{"compound": "SrSn₂Cl₆·5H₂O", "space_group": "C2/c, #15", "method": "HSE", "calculated band gap [eV]": 4.83}
{"compound": "PbTlSbCl₆", "space_group": "P3̄1c, #163", "method": "HSE", "calculated band gap [eV]": 3.25}
{"compound": "PbBiO₅As", "space_group": "C2/m, #12", "method": "HSE", "calculated band gap [eV]": 3.75}
{"compound": "Tm₃SmRb₄Se₈", "space_group": "R3̄m, #166", "method": "HSE", "remark": "4f levels left out", "calculated band gap [eV]": 2.71}